DFT results

La-Au-Sn compound La₃Au₂Sn₄ (C2/m, no. 12) by optB88-vdW => density of states within about 0.2 eV of the Fermi level 0.526 states/eV per atom
Sr₂CuO₃ (distrontium cuprate) (Immm, no. 71), (100) plane strained biaxially by -1.5% by DFT-PBEsol => density of states within about 0.2 eV of the Fermi level 0.115 states/eV per atom, energy relative to the unstrained cell 6.136 meV/atom, mean in-plane stress, positive in tension -4.367 GPa
tantalum titanium selenide TaTi₂Se₆ (C2/m, no. 12), (001) plane strained biaxially by -2.4% by r2SCAN+D3(BJ) => density of states within about 0.2 eV of the Fermi level 0.404 states/eV per atom, energy relative to the unstrained cell 6.371 meV/atom, mean in-plane stress, positive in tension -1.832 GPa
SbGaN₂ (R3̄m, no. 166) by DFT (LDA) => density of states within about 0.2 eV of the Fermi level 0.161 states/eV per atom, mean Fermi velocity 4.880 10⁵ m/s
WC-type ruthenium monoboride, -0.8% uniaxial deformation along [112̄0] by OFR2 => density of states within about 0.2 eV of the Fermi level 0.269 states/eV per atom, mean Fermi velocity 6.740 10⁵ m/s, energy relative to the unstrained cell 0.998 meV/atom, uniaxial stress, positive in tension -3.890 GPa
BaRu2Ga5 (Immm), +0.5% biaxial strain in the (001) plane by DFT-r2SCAN => density of states within about 0.2 eV of the Fermi level 0.469 states/eV per atom
CuMn2GeO6 (R3) by DFT-PBEsol => density of states within about 0.2 eV of the Fermi level 0.550 states/eV per atom, spin polarisation near the Fermi level 82.55 %, largest spin moment on one atom 3.552 μB
Ni-Ta-Mo compound NiTaMo₄ (Cmmm, no. 65) by DFT-r2SCAN => density of states within about 0.2 eV of the Fermi level 1.054 states/eV per atom
zirconium titanium tantalum germanide Zr₃TiTa₂Ge₄ (Amm2, no. 38) by TM => density of states within about 0.2 eV of the Fermi level 0.444 states/eV per atom
HfTi2Mo2N5 (R3m) by DFT-r2SCAN => density of states within about 0.2 eV of the Fermi level 0.505 states/eV per atom
Rh-Co-Pt compound RhCo₆Pt (P4/mmm, no. 123) by r2SCAN-L => density of states within about 0.2 eV of the Fermi level 1.119 states/eV per atom, spin polarisation near the Fermi level -66.27 %, largest spin moment on one atom 1.842 μB
ReTa₂S₂Se₄ (P3m1, no. 156) by DFT (LDA) => density of states within about 0.2 eV of the Fermi level 0.719 states/eV per atom
hafnium palladium nitride Hf₂PdN (Cmcm, no. 63), +3% uniaxial deformation along [100] by HSE12s => density of states within about 0.2 eV of the Fermi level 0.510 states/eV per atom
B2 AlPd, -0.5% uniaxial deformation along [111] by DFT-HSE06 => density of states within about 0.2 eV of the Fermi level 0.258 states/eV per atom, mean Fermi velocity 12.74 10⁵ m/s, energy relative to the unstrained cell 0.210 meV/atom, uniaxial stress, positive in tension -0.926 GPa
Pt-Cu-In-Ga compound Pt₄Cu₂InGa (I4/mmm, no. 139) by DFT-HSE06 => density of states within about 0.2 eV of the Fermi level 0.191 states/eV per atom
Mg4PtCu3 (P4/mmm) by DFT-HSE06 => density of states within about 0.2 eV of the Fermi level 0.249 states/eV per atom
Mn-Pt-In compound Mn₂PtIn₃ (P4/mmm, no. 123), with the lattice vectors of Mn₂NiIn₃ by DFT (LDA) => density of states within about 0.2 eV of the Fermi level 0.677 states/eV per atom, spin polarisation near the Fermi level -4.75 %, largest spin moment on one atom 2.988 μB
Pt-Au compound Pt₂Au (Fd3̄m, no. 227), with the lattice vectors of Pt₂Cu by SCAN+rVV10 => density of states within about 0.2 eV of the Fermi level 0.494 states/eV per atom
Ta-W-Mo compound Ta₃W₂Mo₃ (Imm2, no. 44), (010) plane strained biaxially by -0.5% by DFT-r2SCAN => density of states within about 0.2 eV of the Fermi level 0.508 states/eV per atom, energy relative to the unstrained cell 1.006 meV/atom, mean in-plane stress, positive in tension -1.917 GPa
Cu-In compound Cu₃In₂ (P3̄m1, no. 164) by DFT-r2SCAN => density of states within about 0.2 eV of the Fermi level 0.233 states/eV per atom
PbO2 (I41/amd), +1% biaxial strain in the (100) plane by optPBE-vdW => density of states within about 0.2 eV of the Fermi level 0.623 states/eV per atom, energy relative to the unstrained cell 1.469 meV/atom, mean in-plane stress, positive in tension 1.536 GPa
Ir-Pt-Cu compound IrPt₂Cu₃ (Pmmm, no. 47) by OFR2 => density of states within about 0.2 eV of the Fermi level 0.745 states/eV per atom
Ti-Mo-In compound TiMo₄In (F4̄3m, no. 216) by r2SCAN+rVV10 => density of states within about 0.2 eV of the Fermi level 0.812 states/eV per atom
Co-Pd compound Co₅Pd₃ (Pmm2, no. 25) by TASK => density of states within about 0.2 eV of the Fermi level 0.749 states/eV per atom, spin polarisation near the Fermi level -69.24 %, largest spin moment on one atom 2.143 μB
platinum silver phosphide Pt₅AgP (P4/mmm, no. 123) by DFT-HSE06 => density of states within about 0.2 eV of the Fermi level 0.502 states/eV per atom
Au3AgIn3Sb2 (I-4m2), -1% biaxial strain in the (110) plane by DFT (LDA) => density of states within about 0.2 eV of the Fermi level 0.282 states/eV per atom
NbNiSi3 (Cmmm), -1.6% uniaxial strain along [001] by DFT (LDA) => density of states within about 0.2 eV of the Fermi level 0.517 states/eV per atom
Nb₂CS₂ (R3̄m, no. 166), +0.8% uniaxial deformation along [112̄0] by vdW-DF2 => density of states within about 0.2 eV of the Fermi level 0.343 states/eV per atom
Fe7Mn3 (P3m1) by optB88-vdW => density of states within about 0.2 eV of the Fermi level 1.251 states/eV per atom
Na₂IrF₆ (sodium hexafluoroiridate(IV)) (P3̄1m, no. 162), under an applied pressure of 7.5 GPa by SOGGA => density of states within about 0.2 eV of the Fermi level 0.804 states/eV per atom, spin polarisation near the Fermi level -97.72 %, largest spin moment on one atom 0.689 μB
Ru₂TbCP (Cmcm, no. 63) by DFT-PBEsol => density of states within about 0.2 eV of the Fermi level 1.716 states/eV per atom, spin polarisation near the Fermi level -79.95 %, largest spin moment on one atom 5.769 μB
palladium boride Pd₂B (Pnnm, no. 58), under an applied pressure of 4 GPa by vdW-DF-cx => density of states within about 0.2 eV of the Fermi level 0.274 states/eV per atom